Calculated properties

Compound; Space group; System; Method; Remark; Result
the aqueous cleavage of the Ge-O bond of Ge(OH)F2-OSiH3 (a cluster model of SiGe's oxide) by water; -; 3 further explicit waters, in pure water, a second alternative to the lowest path found, associative path; ωB97M-V/SMD//B3LYP-D4; "this method missed its lab check; rough, as a constrained structure stands in for a saddle"; activation free energy at 25 °C (largest rise from the reactants or any earlier minimum) 31.6 kJ mol⁻¹
atomic O adsorbed on Mo(110) precovered with 1.1 PhMe per nm²; -; slab cell with a surface area of 1.75 nm²; optB88-vdW//rev-vdW-DF2; the same calculation in rev-vdW-DF2 missed its lab check on clean surfaces; formation energy relative to H2O(g) and H2(g) -1.91 eV
near-interface oxygen vacancy in a-HfO2/a-In2O3; -; z = 5.4 Å into a-HfO2 (z = 0 at interface 1), bonding neighbors: 2 Hf, E_F = 0 at the a-In2O3 VBM, O2 molecules as chemical potential reference; DFT-HSE06; "one site in one model; not checked against measurements"; "formation energy for a defect charge of +1 3.03 eV; formation energy for a defect charge of 0 6.00 eV"
HCOOH(a) → CHOH(a) + O(a) on Rh(111) precovered with 1.3 hexafluoroacetylacetonato ligands/nm²; -; 1.57 nm² cell, hfac: hexafluoroacetylacetonate; rev-vdW-DF2; not checked against measurements; reaction energy for separately adsorbed reactants and products 0.16 eV
zinc-blende ZnS; F-43m; P on S's site, charge -1, Td symmetry; PBEsol at r²SCAN's lattice; -; average P–Zn bond length (4 bonds of the defect P, 64-site supercell, single k-point) 2.267 Å
water-solvated Zn(OH)(H2O)2-OGa(OH)2(H2O); -; before reaction begins at the bond denoted by the dash; B3LYP-D4/C-PCM; -; d(Zn–O) for the bond to the leaving group 2.011 Å
wurtzite AlN with Mg on 6.25% of the cation sites and Mo on 2.08% of the cation sites; -; stress-free, one quasi-random Al44Mg3MoN48 cell, uniform polarization reversal through the layered hexagonal structure; HSE06 on r²SCAN+rVV10 geometries; -; calculated E_gap (at the transition state) 1.4 eV
regular Si-O bond adjacent to the Al2O3/Si(001) interface; -; 0.0 Å into the Si from interface 1, the upper (001) face of Si against Al2O3, total charge 0, reaction: Si-O + HF → Si-F + H-O; DFT-r2SCAN; "one path at one site in one model; not checked against measurements"; "initial-state energy on the reaction path, measured from the bare neutral site and isolated HF -0.58 eV; energy of the transition state with respect to the neutral site plus free HF 1.74 eV; E_FS relative to neutral site + HF(g) 0.77 eV"
ordered Hf0.5Zr0.5O2; Pc, no. 7; Ga_Hf-H_i, polar orthorhombic phase, Hf and Zr in alternate (001) planes, charge +1, spin 1/2, about C1 symmetry, nucleus: O with 2 Hf at 2.05 to 2.12 Å and 1 Zr at 2.16 Å, 4.86 Å from the atom with the most spin; DFT-HSE06; a lower, rearranged state exists; "¹⁷O hyperfine coupling (A_xx + A_yy + A_zz)/3 -3.69 MHz; ¹⁷O dipolar hyperfine coupling T (A∥ = a_iso + 2T) -3.81 MHz; nuclear quadrupole coupling constant of ¹⁷O 1.24 MHz; asymmetry of the EFG tensor 0.57; ∫(ρ↑ − ρ↓) dV over the atom's Voronoi cell 0.021 electrons; s-projected spin magnetization within the atom's PAW sphere 0.001 electrons"
bare MgO(100); -; "band of the symmetric Si-C stretch of CH3 bonded to Si (mixed with the Si-C stretch of CH3 bonded to Mg and Si; one mode per cell) at the reacting site after the step SiMe3(NMe2) → SiMe3* + NMe2*, 1.4 nm² cell"; r²SCAN+rVV10; the product may have lower forms; "mean length of the bonds involved in the stretch 1.868 Å; Cartesian force constant of the bonded pair projected onto the bond axis 14.7 eV/Å²; portion of the band attributable to the stated motion 49 %"
MgZn3Se4; P-43m; Gd on Mg's site, an ordered alloy; DD-RSH-CAM; this method missed its lab check; "q_max (stable charge states) 1 e; lowest value of q among the stable charge states 0.00 e"
binding of I⁻ to [Pt(H2O)4]²⁺ in aqueous solution to form [PtI(H2O)3]⁺ and H2O; -; -; PBE0-D3(BJ)/SMD//B3LYP-D4 with 12 explicit outer waters; "the same calculation in ωB97M-V/SMD missed its lab check; the method's mean absolute error on like measurements is 3.3 log units"; log10 of the stability constant at 25 °C 7.9
outward diffusion of N at the Ru(10-10) surface; -; the most weakly bound atom of an adsorbed layer of 4.3 N atoms/nm² (3 per cell), with the others left on the surface, from its most stable site up to 2.15 Å deep to that on the surface; RPBE + harmonic transition-state theory on rescaled rev-vdW-DF2 geometries and vibrations; not checked against measurements; "log₁₀(k/s⁻¹) at 200 °C 12.9; log₁₀(k/s⁻¹) at 300 °C 12.9; log₁₀(k/s⁻¹) at 400 °C 12.9"
hexagonal zinc monoxide; P63mc, no. 186; wurtzite, uniaxial tension along [2-1-13], all other stress components relaxed; DFT-PBEsol; -; "tensile stress (true) at 15% extension 17.3 GPa; tensile stress (true) at 17.5% extension 19.4 GPa; tensile stress (true) at 19.2% extension 20.0 GPa; tensile stress (true) at 20% extension 19.9 GPa; tensile stress (true) at 20.6% extension 19.6 GPa"
the aqueous cleavage of the Si-Si bond of Si(SiH3)(OH)2-SiH3 (a cluster model of silicon) by HF2⁻; -; 2 further explicit waters, etchant at 1 mol/L, associative path; ωB97M-V/SMD//B3LYP-D4; this method missed its lab check; "activation free energy at 25 °C (largest rise from the reactants or any earlier minimum) 51.7 kJ mol⁻¹; log10 of the reaction rate per bond in 1/s from the Eyring equation at 25 °C with 1 M etchant 3.7; common logarithm of the per-bond second-order rate constant k_2 in L mol⁻¹ s⁻¹ (Eyring theory, 25 °C, infinite dilution) 3.7"
c-boron nitride; -; Cr_B defect, charge -1, spin 2, about Cs symmetry, nucleus: N with 3 B at 1.49 to 1.51 Å and 1 Cr at 1.86 Å, 1.86 Å from the atom with the most spin, mean of 2 alike; DFT-HSE06; -; "¹⁴N Fermi contact hyperfine constant -2.03 MHz; ¹⁴N anisotropic hyperfine constant b (A∥ = a + 2b) 0.57 MHz; quadrupolar coupling constant C_Q for nitrogen-14 -2.88 MHz; asymmetry of the EFG tensor 0.13; ∫(ρ↑ − ρ↓) dV over the atom's Voronoi cell 0.064 electrons; s-projected spin magnetization within the atom's PAW sphere -0.003 electrons"
N vacancy near the Si2N2O-on-Si(001) interface after O addition to the defect; -; 0.2 Å from interface 1 on the Si side; HISS; "one site in one model; includes a wider rearrangement of the stack; not checked against measurements"; dissociation energy for release of a free O atom, defect charge q = -1 in both initial and final states 7.51 eV
tetragonal rutile tin(IV) oxide; -; Sb_Sn-Zn_Sn, charge 0, spin 1/2, about Cs symmetry, nucleus: Sn with 6 O at 2.02 to 2.10 Å, 4.8 Å from the atom with the most spin, mean of 2 alike; DD-PBE0 on HSE06 geometries; -; ∫(ρ↑ − ρ↓) dV over the atom's Voronoi cell 0.000 electrons
gaseous ZnEt(NHtBu); -; name: (tert-butylamido)(ethyl)zinc; binary-encounter-Bethe (BEB) theory on G0W0 levels//ωB97X-D3(BJ); this method missed its lab check; maximum total ionisation cross section by electron impact 23.3 Å²
germanium; -; In_Ge-V_Ge, total spin moment of 0 μB in the -1 charge state and 1 μB in the -2 charge state; DD-r²SCAN; "it has rearranged away from the named sites; the spin is unsure; depends on the cell's size; such values missed their lab check"; "vertical emission energy for recombination of a conduction band electron with the defect in charge state -1 0.31 eV; vertical optical ionization energy, electron to the conduction band, initial charge state -2 0.34 eV; vertical emission energy for radiative hole capture at charge state -2 0.36 eV; Franck-Condon photoionization energy for hole release from charge -1 0.39 eV"
zinc-blende GaP; F-43m; Os on Ga's site, net spin 0 μB at charge +1 and 1 μB at charge 0; DFT-HSE06; -; "E(+/0) - E_VBM 0.98 eV; E_CBM - E(+/0) 1.28 eV"
reaction Al(CH3CH(CH2)CH3)3I* → Al(CH3CH(CH2)CH3)3* + I* on Al/Cu-terminated θ-CuAl2(101); -; -; rev-vdW-DF2; "this method missed its lab check; no saddle was found on the path"; proposed-path barrier height above the adsorbed initial state 0.13 eV
uncovered monoclinic ZrO2 (001); -; etch step COF2(g) → COF (on 1 O and 1 Zr) + F (on 2 Zr), with the surface's Zr-O and Zr-O formed, and Zr-O parted (COF2 breaking its C-F bond), 1.07 nm² slab cell; RPBE//r²SCAN+rVV10; "not checked against measurements; the surface is metastable, as it has a lower form"; "E_ads of the reactant prior to reaction (more negative = stronger binding) 0.14 eV; ΔE_rxn (separated reactants → product) -2.27 eV"
SiO2/Si(110) interface with a nearby oxygen vacancy; -; within a-SiO2, 4.3 Å beyond interface 1, first shell of 2 Si; DFT-HSE06; "one site in one model; one charge is only metastable; this method missed its lab check; includes rebonding"; ΔQ = (Σ m_i ΔR_i²)^½ between charge states +1 and 0 13.6 amu^½ Å
the gas-phase reaction Ru(C2H5)Cp(CO)2 + Si(NH2)(OSiH3)3 → Ru(NHSi(OSiH3)3)Cp(CO)2 + C2H6; -; "second reactant: a molecular model of an amino group on oxide; surface modeled: silicon oxynitride"; PW6B95-D3(BJ)//ωB97X-D3(BJ); not checked against measurements; enthalpy change at 298 K from the separated reactants to the singlet activated complex of step 2 of 3 67.3 kJ mol⁻¹
a-InGaO (In:Ga = 3:1); -; "O atom (bonded to 2 In and 1 Ga; 2.25 Å from the defect) at an O vacancy holding one H (charge -1; as H on metal; the missing O was bonded to 3 In and 1 Ga; nearest metals In at 1.9 Å, In at 2.0 Å, Ga at 2.1 Å, In at 2.7 Å and Ga at 3.7 Å)"; LAK on r²SCAN geometries; "such values missed their lab check; a learned potential made the glass; it may ionize in a larger cell; metals trap two of the electrons, and in HSE06 such forms are almost never as stable as charge +1"; ¹⁷O quadrupolar coupling constant C_Q 5.73 MHz
monoclinic hafnium(IV) oxide; -; V_Hf-V_O, at the O site with 3 Hf neighbors (average distance 2.08 Å), spin moment 1 μB in the +1 charge state and 0 μB in the 0 charge state; HISS; this method missed its lab check; "E(+/0) - E_VBM 1.95 eV; E_CBM - E(+/0) 4.63 eV"
bare rutile TiO2(110); -; ordered monolayer of the amine C4H11N (R-NH2 → RNH2*, R = butyl); optB88-vdW on rev-vdW-DF2 geometries; "not checked against measurements; sensitive to the slab's thickness; a small difference, which magnifies errors"; reaction energy ΔE_r per molecule inserted into the monolayer (from 2.61 to 3.49 molecules/nm², negative if downhill) -1.2 eV
inward migration of hydrogen at the Co/Si-terminated (100) surface of CoSi; -; 1.3 H atoms/nm², from the lowest-energy site within 2.15 Å below the surface to the lowest-energy site at a depth of 2.15–4.3 Å; rev-vdW-DF2; "not checked against measurements; not the effective barrier, as the route passes a lower minimum that would trap the atom"; E_TS − E_IS without zero-point energy 0.46 eV
hexagonal vanadium disilicide; P6222, no. 180; sulfur diffusing interstitially, S displaces a lattice Si atom and takes its site en route, slowest direction [001]; r²SCAN+rVV10 + harmonic transition-state theory on rescaled r²SCAN geometries and vibrations; "not checked against measurements; an unconverged hop may be higher; most of the impurity would be trapped at vacancies, so a measured diffusivity would be lower; reaching this path from the most stable site may cost more"; "log₁₀[D(100 °C)/(m² s⁻¹)] -18.6; log₁₀[D(400 °C)/(m² s⁻¹)] -13.1; log₁₀[D(800 °C)/(m² s⁻¹)] -10.5; activation energy for diffusion from the Arrhenius slope at 400 °C 0.91 eV; log10 D_0 (D_0 in m²/s, T = 400 °C) -6.2"
argutite (germanium(IV) oxide); -; Mn_Ge defect, charge -1, spin 2, about D2h symmetry, nucleus: O with 3 Ge at 1.84 to 1.90 Å, 4.4 Å from the atom with the most spin, mean of 2 alike; DFT-HSE06; -; "¹⁷O hyperfine coupling (A_xx + A_yy + A_zz)/3 -2.83 MHz; ¹⁷O dipolar hyperfine coupling T (A∥ = a_iso + 2T) -0.23 MHz; nuclear quadrupole coupling constant of ¹⁷O 7.57 MHz; asymmetry of the EFG tensor 0.07; ∫(ρ↑ − ρ↓) dV over the atom's Voronoi cell 0.004 electrons; s-projected spin magnetization within the atom's PAW sphere 0.001 electrons"
MoOCl4 + In(CH3)3 → MoO(CH3)Cl3 + In(CH3)2Cl (gas-phase ligand exchange); -; -; ωB97X-D3(BJ); -; "entropy change of the reaction at 298 K and 1 bar 0.1 J/(mol K); zero-point energy correction to the reaction enthalpy 6.1 kJ mol⁻¹"